Task: estimate the rev-vdW-DF2 result for the band of the antisymmetric deformation of CH3 bonded to N (3 modes per cell) at the reacting site before the step O-H* + (O)2Hf(C5H5)(NMe2)* → (O)3Hf(C5H5)* + HNMe2 (earlier: HfCp(NMe2)3 binds at O-H and loses NMe2 as HNMe2, then the grafted group loses NMe2 as HNMe2 to another O-H) on a-SiO₂ (4.1 OH/nm²) (A_cell = 1.5 nm²) (remark: not checked against measurements; one small patch, and a learned potential made the glass).
Answer: per-cell infrared absorption intensity for light polarized normal to the surface 10 km/mol